Simulation summary

## orthorhombic CuVBr3 (space group Cmcm)
r2SCAN+U+rVV10 results
net magnetization: 0.00 μB per atom

## monoclinic Cr2TiS4 (space group Cm)
r2SCAN meta-GGA results
remark: the magnetic order is undecided
net magnetization: 0.28 μB per atom

## Ca2VO4Cl (space group Pbcm)
r2SCAN meta-GGA results
net magnetization: 0.00 μB per atom

## YMn2Ir4Si2 (space group I4/mmm)
r2SCAN meta-GGA results
net magnetization: 0.00 μB per atom

## monoclinic Rb(HF)F·H2O (space group Pc)
r2SCAN+rVV10 results
net magnetization: 0.00 μB per atom

## tetragonal LiBaMnAs2 (space group I-4m2)
r2SCAN meta-GGA results
net magnetization: 0.80 μB per atom

## cubic spinel monocalcium ferrite
r2SCAN+U+rVV10 results
net magnetization: 0.00 μB per atom

## alpha-zirconium chloronitride (space group Pmmn)
rev-vdW-DF2 results
net magnetization: 0.00 μB per atom

## rhombohedral NaTlO2 (space group R-3m)
r2SCAN+rVV10 results
net magnetization: 0.00 μB per atom

## CeYb4O5 (space group I4/m)
r2SCAN meta-GGA results
net magnetization: 0.10 μB per atom

## orthorhombic Ag2FeO3 (space group Cmc2_1)
r2SCAN meta-GGA results
net magnetization: 0.00 μB per atom

## rhombohedral Ti2Nb7Cu (space group R-3m)
r2SCAN meta-GGA results
remark: the magnetic order is undecided
net magnetization: 0.00 μB per atom

## tetragonal YNiTe (space group P4/nmm)
DFT (PBE) results
net magnetization: 0.00 μB per atom

## trigonal CuMgI3 (space group P-3m1)
r2SCAN+rVV10 results
net magnetization: 0.00 μB per atom

## rhombohedral AgCdF3 (space group R3c)
r2SCAN meta-GGA results
net magnetization: 0.00 μB per atom

## monoclinic La2CrO2I4 (space group C2/m)
r2SCAN+U results
remark: the magnetic order is undecided
net magnetization: 0.44 μB per atom

## monoclinic CaGe(PO4)2 (space group C2/c)
r2SCAN meta-GGA results
net magnetization: 0.00 μB per atom

## Sc2CuAl3 (space group Cmcm)
r2SCAN meta-GGA results
net magnetization: 0.00 μB per atom

## TaWCN (space group Pmm2)
r2SCAN meta-GGA results
net magnetization: 0.00 μB per atom

## rhombohedral VRu3IrBe3 (space group R-3m)
r2SCAN meta-GGA results
net magnetization: 0.00 μB per atom

## tetragonal CdAlCl5 (space group I-4)
HSEsol results
net magnetization: 0.00 μB per atom

## hexagonal V3Re3Si2B (space group P-62m)
r2SCAN meta-GGA results
net magnetization: 0.06 μB per atom

## rhombohedral BaZn5P4 (space group R3m)
r2SCAN+rVV10 results
net magnetization: 0.00 μB per atom

## cubic LiB6 (lithium hexaboride) (space group Pm-3m)
DFT (PBE) results
net magnetization: 0.00 μB per atom

## trigonal PbCoIO6 (space group P312)
r2SCAN+rVV10 results
net magnetization: 0.00 μB per atom

## orthorhombic K2P4O11 (space group Fdd2)
r2SCAN meta-GGA results
net magnetization: 0.00 μB per atom

## tetragonal La3Ta4N3 (space group P4/nmm)
r2SCAN meta-GGA results
net magnetization: 0.00 μB per atom

## RbCu3O2 (space group P-3m1)
r2SCANh results
net magnetization: 0.00 μB per atom

## K2WO4 (space group C2/m)
DFT (PBE) results
net magnetization: 0.00 μB per atom

## trigonal Sr2AuH3 (space group P-3m1)
r2SCAN meta-GGA results
net magnetization: 0.00 μB per atom

## NaCu3S3 (space group P-31m)
r2SCAN meta-GGA results
net magnetization: 0.00 μB per atom

## tetragonal SrO4 (strontium superoxide) (space group I4/mmm)
DFT (PBE) results
net magnetization: 0.40 μB per atom